Computed values

La-doped zinc-blende Ga₀.₇₅Sc₀.₂₅N (16.7% of cations replaced) (no applied stress, one SQS realization with cell contents Ga₂₈Sc₁₂La₈N₄₈) was studied in LDA (remark: not checked against measurements), where its a lattice parameter equals 4.696 Å.
the polar Pca2₁ phase of HfO₂ with 6.25 cat.% Sc and compensating vacancies on 1.56% of O sites ((001) film, biaxial strain ε = +3%, one quasi-random cation arrangement in a Hf₃₀Sc₂O₆₃ cell) was studied in r²SCAN+rVV10 (remark: not checked against measurements), where its a lattice parameter equals 5.381 Å, its b equals 5.169 Å and its c-axis length equals 4.975 Å.
Within LDA, layered hexagonal (held flat) AlN with In on 41.7% of the cation sites (stress-free, one quasi-random Al28In20N48 cell) (remark: not checked against measurements) is found to have an a lattice parameter of 3.443 Å and a c-axis length of 4.522 Å.
Within r²SCAN+rVV10, rutile-structured TiO₂ with 2 yttrium substituted for titanium and 1 missing oxygen atom per 8 formula units (stress-free Imm2 phase, lowest-energy configuration sampled, parent rutile axes ordered a ≤ b) (remark: not checked against measurements) is found to have a unit cell parameter a of 4.746 Å, a lattice constant b of 4.746 Å, a cell length c of 3.143 Å, a cell volume divided by the number of formula units of 35.20 Å³ and a greatest deviation of any interaxial angle from 90° of 6.1 °.
Within r2SCAN, orthorhombic Pca2_1 ZrO₂:Ce with Ce on 12.5% of cation sites and the dopants put into adjacent cation planes in turn, the planes normal to the polar phase's c axis (fully relaxed Zr₂₈Ce₄O₆₄ supercell) is found to have an a lattice parameter of 5.322 Å, a b of 5.128 Å and a c-axis length of 5.152 Å.
Within PBEsol, Gd-doped zinc-blende Al₀.₇₅Sc₀.₂₅N (4.17% of cations replaced) (no applied stress, one SQS realization with cell contents Al₃₄Sc₁₂Gd₂N₄₈) (remark: not checked against measurements) is found to have an a lattice parameter of 4.531 Å.
wurtzite ZnO with Na on 8.33% of the cation sites and Y on 8.33% of the cation sites (stress-free, one quasi-random Zn40Na4Y4O48 cell) was studied in PBEsol (remark: not checked against measurements), where its a lattice parameter equals 3.313 Å and its c-axis length equals 5.221 Å.
CaTiO₃ (perovskite) ((110) film, biaxial ε_∥ = -2%, SG Pnma, pc axes a ≤ b) was studied in r²SCAN+rVV10 (remark: not checked against measurements), where its unit cell parameter a equals 3.811 Å, its lattice constant b equals 3.811 Å, its cell length c equals 3.733 Å, its cell volume divided by the number of formula units equals 54.16 Å³, its average M–X–M angle between connected octahedra equals 153.3 ° and its greatest deviation of any interaxial angle from 90° equals 2.3 °.
GaN:Ca,Zr (12.5 and 12.5 cat%, respectively), layered hexagonal structure with the layers fixed flat (no applied stress, one SQS realization with cell contents Ga₃₆Ca₆Zr₆N₄₈) was studied in r2SCAN (remark: not checked against measurements), where its a lattice parameter equals 3.450 Å and its c-axis length equals 4.730 Å.
ZrO₂ in space group Pca2₁ (No. 29) ((011) film, biaxial in-plane strain of -2%) was studied in LDA (remark: not checked against measurements), where its a lattice parameter equals 5.109 Å, its b equals 5.025 Å and its c-axis length equals 5.023 Å.
Within PBEsol, SrSnO₃ (perovskite) ((110)-oriented film under 0% biaxial strain, space group P1̄, pseudocubic setting with a ≤ b) (remark: not checked against measurements; functionals give different space groups) is found to have a unit cell parameter a of 4.040 Å, a lattice constant b of 4.048 Å, a cell length c of 4.044 Å, a cell volume divided by the number of formula units of 66.13 Å³, an average M–X–M angle between connected octahedra of 155.8 ° and a greatest deviation of any interaxial angle from 90° of 0.1 °.
Within PBEsol, wurtzite GaN containing 6.25 at.% boron relative to total cations (no applied stress, one SQS realization with cell contents Ga₄₅B₃N₄₈) (remark: not checked against measurements) is found to have an a lattice parameter of 3.142 Å and a c-axis length of 5.124 Å.
Within LDA, the polar Pca2₁ phase of ZrO₂ with 3.12 cat.% Ca and compensating vacancies on 1.56% of O sites ((001) film, biaxial strain ε = 0%, one quasi-random cation arrangement in a Zr₃₁CaO₆₃ cell) (remark: not checked against measurements) is found to have an a lattice parameter of 5.214 Å, a b of 5.020 Å and a c-axis length of 5.051 Å.
rock-salt-structured MgO with Mg-site Be substitution (4 in 16 f.u.) ((111)-oriented film, 0% biaxial epitaxial strain, one SQS supercell, P1 symmetry, a_pc ≤ b_pc ≤ c_pc) was studied in r²SCAN+rVV10 (remark: not checked against measurements; for one orientation of the dopants), where its unit cell parameter a equals 4.143 Å, its lattice constant b equals 4.151 Å, its cell length c equals 4.178 Å, its cell volume divided by the number of formula units equals 17.94 Å³ and its greatest deviation of any interaxial angle from 90° equals 1.5 °.
wurtzite Al₀.₈₃Sc₀.₁₇N containing 12.5 at.% lanthanum relative to total cations (no applied stress, one SQS realization with cell contents Al₃₄Sc₈La₆N₄₈) was studied in LDA (remark: not checked against measurements), where its a lattice parameter equals 3.274 Å and its c-axis length equals 5.073 Å.
Ca-doped rocksalt Al₀.₆₇Sc₀.₃₃N with 6.25% cation substitution and charge-compensating vacancies on 2.08% of the nitrogen sites (no applied stress, one SQS realization with cell contents Al₂₉Sc₁₆Ca₃N₄₇) was studied in r2SCAN (remark: not checked against measurements), where its a lattice parameter equals 4.280 Å.
Within PBEsol, BaTiO₃ (perovskite) (coherent epitaxial (001) film on SrVO₃ substrate, space group P4mm, axes a_pc ≤ b_pc) (remark: not checked against measurements) is found to have a unit cell parameter a of 3.811 Å, a lattice constant b of 3.811 Å, a cell length c of 4.365 Å, a cell volume divided by the number of formula units of 63.39 Å³ and an average M–X–M angle between connected octahedra of 168.5 °.
Within PBEsol, rocksalt-structured GaN with 4.17% of its cation sites taken by Li and 8.33% by Zr (no applied stress, one SQS realization with cell contents Ga₄₂Zr₄Li₂N₄₈) (remark: not checked against measurements) is found to have an a lattice parameter of 4.267 Å.
Within PBEsol, a (001) superlattice of perovskite SrTiO3 and BaTiO3 (1 and 3 cation planes in turn, stress-free, space group Cm, pseudocubic axes a ≤ b) (remark: not checked against measurements) is found to have a unit cell parameter a of 3.964 Å, a lattice constant b of 3.964 Å, a cell length c of 3.968 Å, a cell volume divided by the number of formula units of 62.36 Å³, an average M–X–M angle between connected octahedra of 173.0 ° and a greatest deviation of any interaxial angle from 90° of 0.1 °.
Within PBEsol, wurtzite GaN containing 16.7 at.% lutetium relative to total cations (no applied stress, one SQS realization with cell contents Ga₄₀Lu₈N₄₈) (remark: not checked against measurements) is found to have an a lattice parameter of 3.269 Å and a c-axis length of 5.238 Å.
Within r²SCAN+rVV10, Sc-substituted wurtzite GaN (25% of all cation sites) with substitution limited to every second c-plane cation layer (fully relaxed Ga₃₆Sc₁₂N₄₈ supercell) is found to have an a lattice parameter of 3.263 Å and a c-axis length of 5.217 Å.
Ba-substituted perovskite SrTiO₃ (3 Ba on Sr sites per 4 formula units) (lowest arrangement found, (001) film at +3% biaxial strain, space group Pmm2, pseudocubic axes a ≤ b) was studied in LDA (remark: not checked against measurements; for one orientation of the dopants), where its unit cell parameter a equals 4.042 Å, its lattice constant b equals 4.042 Å, its cell length c equals 3.838 Å, its cell volume divided by the number of formula units equals 62.72 Å³ and its average M–X–M angle between connected octahedra equals 170.8 °.
Within PBEsol, SrTiO₃ in the perovskite structure with 1 H_i and 1 Ti-site Ga per 8 f.u. (zero-stress geometry in P1, lowest-energy atomic arrangement found, axes chosen so that a_pc ≤ b_pc ≤ c_pc) (remark: not checked against measurements) is found to have a unit cell parameter a of 3.871 Å, a lattice constant b of 3.912 Å, a cell length c of 3.918 Å, a cell volume divided by the number of formula units of 59.33 Å³, an average M–X–M angle between connected octahedra of 169.9 ° and a greatest deviation of any interaxial angle from 90° of 0.1 °.
Within LDA, wurtzite GaN with Mg on 6.25% of the cation sites and W on 2.08% of the cation sites (stress-free, one quasi-random Ga44Mg3WN48 cell) (remark: not checked against measurements) is found to have an a lattice parameter of 3.171 Å and a c-axis length of 5.150 Å.
Within RPBE, LiGa (Fd-3m) is found to have a unit-cell parameter a of 6.341 Å. As measured, it has a = 6.195 Å (NaTl type, 300 K).
layered hexagonal (held flat) GaN with Gd on 16.7% of the cation sites (clamped to the wurtzite phase's (0001) plane at +1% biaxial strain, one quasi-random Ga40Gd8N48 cell) was studied in r2SCAN (remark: not checked against measurements), where its a lattice parameter equals 3.331 Å and its c-axis length equals 5.138 Å.
scandium- and molybdenum-doped TiO₂ anatase (2 Sc and 1 Mo in place of titanium in 8 formula units) (lowest-energy configuration found, zero stress, space group Cm, ideal anatase axes with a ≤ b) was studied in PBEsol (remark: not checked against measurements), where its unit cell parameter a equals 3.809 Å, its lattice constant b equals 3.817 Å, its cell length c equals 9.830 Å, its cell volume divided by the number of formula units equals 35.73 Å³ and its greatest deviation of any interaxial angle from 90° equals 0.1 °.
GaN with 4.17% cation-site B doping in the layered-hexagonal (h-BN-type) phase, layers held planar (epitaxial constraint: wurtzite-phase (0001), biaxial strain +1%, single quasirandom configuration, Ga₄₆B₂N₄₈) was studied in LDA (remark: not checked against measurements), where its a lattice parameter equals 3.158 Å and its c-axis length equals 5.001 Å.
polar orthorhombic Hf₀.₅Zr₀.₅O₂ whose cation sites are 3.12% Y and 3.12% Ga, with 1.56% of the O sites vacant to compensate (no applied stress, one SQS realization with cell contents Hf₁₅Zr₁₅YGaO₆₃) was studied in LDA (remark: not checked against measurements), where its a lattice parameter equals 5.189 Å, its b equals 5.004 Å and its c-axis length equals 5.027 Å.
Within LDA, ZrO₂ with vanadium on 12.5% of its cation sites and charge-compensating vacancies on 3.12% of its cation sites, in the polar orthorhombic Pca2_1 phase (no applied stress, one SQS realization with cell contents Zr₂₇V₄O₆₄) (remark: not checked against measurements) is found to have an a lattice parameter of 5.239 Å, a b of 4.973 Å and a c-axis length of 5.029 Å.
Gd-doped zinc-blende Al₀.₆₇Sc₀.₃₃N (4.17% of cations replaced) (no applied stress, one SQS realization with cell contents Al₃₀Sc₁₆Gd₂N₄₈) was studied in PBEsol (remark: not checked against measurements), where its a lattice parameter equals 4.570 Å.
Within LDA, polar orthorhombic (Pca21) ZrO2 with uncompensated vacancies on 1.56% of the O sites ((111) film at +2% biaxial strain, Zr32O63 cell) (remark: not checked against measurements) is found to have an a lattice parameter of 5.254 Å, a b of 5.059 Å and a c-axis length of 5.055 Å.